At the r²SCAN level, Li2PdAs2 in I41/amd shows a density of 5.58 g/cm3, a decomposition energy (negative if stable) of 63 meV atom⁻¹, an E_coh per atom of 3.17 eV atom⁻¹ and a N(E_F) of 0.20 per eV per atom.

According to HSE06, BiLuCa₂O₆ in #148 has a calculated direct band gap of 3.99 eV.

According to optB86b-vdW, Pb₂KSe₂Br in #139 has a density of 6.13 g/cm3 and a decomposition energy (negative if stable) of 45 meV atom⁻¹.

At the HSE06 level, PbAg₄SI₄ in #156 shows a calculated direct band gap of 1.82 eV.

According to r²SCAN, Na2Ca(CO3)2 in P1 has a density of 2.60 g/cm3 and an E_coh per atom of 5.42 eV atom⁻¹. Experiment gives Na2Ca(CO3)2 (nyerereite, Cmc21) a density of 2.417 g/cm³.

At the r²SCAN level, ScNbNi2P16 in P312 shows a min ω_opt(Γ) of 140 cm^-1 and a frequency of the highest optical mode at q = 0 neglecting LO–TO splitting of 447 cm^-1.

At the r2SCAN+rVV10 level, La₂O₆C₄ in #12 shows an E_form of -1.96 eV atom⁻¹.

At the PBEsol with the coupling to phonons level, PbSnTa2S4 in P-3m1 shows a linear specific heat coefficient of 6.42 mJ/(mol K²).

According to r²SCAN, RhMgH₂ in #123 has an E_form of -0.41 eV atom⁻¹.

At the r2SCAN+rVV10, for the best-conducting or the mean polarisation level, InZr₂N MAX phase shows a lowest plasmon resonance energy (max-conductivity or avg. polarization) of 14.56 eV.

At the r²SCAN level, TiZr₂N₃ in #71 shows a mean atomic volume of 11.3 Å³ per atom.

According to r2SCAN+rVV10, InSeBr in #156 has a density of 4.78 g/cm3 and an E_coh per atom of 3.07 eV atom⁻¹. Experimentally, InSeBr (CdCl2 type, R-3m) has a density of 5.11 g/cm³ (experimental density, not X-ray).

At the r²SCAN level, Sr4Al6WO16 in I-4 shows a calculated band gap E_g of 4.14 eV.

According to r2SCAN+rVV10, CrRb₂Cl₆ in #139 has a density of 3.11 g/cm3, a decomposition energy (negative if stable) of 28 meV atom⁻¹ and an E_coh per atom of 3.27 eV atom⁻¹.

At the r2SCAN+rVV10 level, H2O in I41md shows a calculated band gap E_g of 6.06 eV. When H2O (ice, P63/mmc) is measured, the optical gap is 7.4 eV (ultraviolet absorption edge).

According to r2SCAN+rVV10, Cd2ZnTeO6 in R3 has a CBM effective mass of 0.24 m_e.

At the r2SCAN+rVV10 level, HgCaOBr₂ in #11 shows a calculated band gap E_g of 2.88 eV.

At the r²SCAN level, Bi₂Se₃ in #71 shows an electronic contribution to the dielectric constant of 21.98. As measured, Bi2Se3 (phase not stated) has an electronic permittivity of 29 (in the basal plane, 15 K, infrared reflectance).

At the r²SCAN level, KSb3O4I2 in P1 shows an E_form of -1.29 eV atom⁻¹.

According to a learned potential, quasi-harmonic to first order, on a structure that the potential relaxed and DFT didn't, NiCoAs₂ in #58 has an α_L (directional avg., 300 K, ML potential) of 10.0 ppm/°C, an average Grüneisen parameter at 300 K from a machine-learning potential of 1.65, a MLIP-predicted isochoric thermal pressure coefficient at 300 K of 4.62 MPa/K, an α_a(300 K) from a machine-learned interatomic potential of 18.0 ppm/°C, a b-axis CTE at 300 K (ML potential) of 7.6 ppm/°C and a MLIP-predicted c-axis CTE at 300 K of 4.3 ppm/°C.

According to r²SCAN, Zn₄CsSb₃ in #215 has a magnetization M of 0.00 μB/atom.

At the r²SCAN level, BeCoNaH₆ in #156 shows an electronic contribution to the dielectric constant of 3.09, a min ω_opt(Γ) of 119 cm^-1 and a maximum zone-center phonon frequency with LO-TO splitting of 1951 cm^-1.

At the r2SCAN+rVV10 level, Al₂PdS₄ in #87 (remark: without LO-TO splitting) shows a top zone-centre optical mode of 505 cm^-1.

At the r2SCAN+rVV10 level, CuCsI₂ in #119 (no spin) shows a density of 5.23 g/cm3 and an E_coh per atom of 2.92 eV atom⁻¹.